{"formula": "α-Al2O3", "case": "complex of Zr at the Al position and H at an interstitial site, charge -2, C3 symmetry, atom: the defect's H, with 1 Al and 1 Zr as neighbours", "xc": "DFT (r2SCAN)", "single-atom (Einstein) wavenumber (stiffest axis, with all other atoms held) [cm-1]": 2401, "single-atom (Einstein) wavenumber (middle axis, with all other atoms held) [cm-1]": 1106, "single-atom (Einstein) wavenumber (softest axis, with all other atoms held) [cm-1]": 1105}
{"formula": "Si2N2O", "sg": "Cmc21", "case": "F on O's site, charge -1, C1 symmetry, atom: the defect's F, with 1 Si as neighbours", "xc": "HSE06 at r2SCAN's lattice", "single-atom (Einstein) wavenumber (stiffest axis, with all other atoms held) [cm-1]": 465}
{"formula": "3C-SiC", "sg": "F-43m", "case": "P on Si's site next to a vacancy of C, 3C polytype, charge +2, C3v symmetry, atom: the defect's P, with 3 C as neighbours", "xc": "DFT (r2SCAN)", "single-atom (Einstein) wavenumber (stiffest axis, with all other atoms held) [cm-1]": 460, "single-atom (Einstein) wavenumber (middle axis, with all other atoms held) [cm-1]": 459, "single-atom (Einstein) wavenumber (softest axis, with all other atoms held) [cm-1]": 338}
{"formula": "diamond cubic Si", "sg": "Fd-3m, cubic", "case": "complex of a substitutional N impurity and O at an interstitial site, charge +1, Cs symmetry, atom: the defect's N, with 4 Si as neighbours", "xc": "DFT (r2SCAN)", "single-atom (Einstein) wavenumber (stiffest axis, with all other atoms held) [cm-1]": 542, "single-atom (Einstein) wavenumber (middle axis, with all other atoms held) [cm-1]": 422, "single-atom (Einstein) wavenumber (softest axis, with all other atoms held) [cm-1]": 382}
{"formula": "beta-Si3N4", "sg": "P63/m, hexagonal", "case": "complex of B at the Si position and C at the N position, charge +2, C1 symmetry, atom: the defect's B, with 3 N as neighbours", "xc": "DFT (r2SCAN)", "single-atom (Einstein) wavenumber (stiffest axis, with all other atoms held) [cm-1]": 992, "single-atom (Einstein) wavenumber (middle axis, with all other atoms held) [cm-1]": 910, "single-atom (Einstein) wavenumber (softest axis, with all other atoms held) [cm-1]": 593}
{"formula": "α-quartz SiO2", "sg": "P3221", "case": "Sn on Si's site next to interstitial O, charge +2, C1 symmetry, atom: the defect's O, with 1 O as neighbours", "xc": "DFT (r2SCAN)", "single-atom (Einstein) wavenumber (stiffest axis, with all other atoms held) [cm-1]": 1051, "single-atom (Einstein) wavenumber (middle axis, with all other atoms held) [cm-1]": 216, "single-atom (Einstein) wavenumber (softest axis, with all other atoms held) [cm-1]": 97}
{"formula": "monoclinic HfO2", "sg": "P21/c, monoclinic", "case": "complex of N at the O position and Ta at the Hf position, charge 0, at a 4-fold site of O, C1 symmetry, atom: the defect's N, with 1 Ta, 3 Hf and 4 O as neighbours", "xc": "DFT (r2SCAN)", "single-atom (Einstein) wavenumber (stiffest axis, with all other atoms held) [cm-1]": 716, "single-atom (Einstein) wavenumber (middle axis, with all other atoms held) [cm-1]": 557, "single-atom (Einstein) wavenumber (softest axis, with all other atoms held) [cm-1]": 508}
{"formula": "β-Ga2O3", "case": "complex of Hf at the Ga position and N at the O position, charge 0, at a 4-fold site of O and a 6-fold site of Ga, C1 symmetry, atom: the defect's N, with 3 Ga and 1 Hf as neighbours", "xc": "DFT (r2SCAN)", "single-atom (Einstein) wavenumber (stiffest axis, with all other atoms held) [cm-1]": 787, "single-atom (Einstein) wavenumber (middle axis, with all other atoms held) [cm-1]": 607, "single-atom (Einstein) wavenumber (softest axis, with all other atoms held) [cm-1]": 543}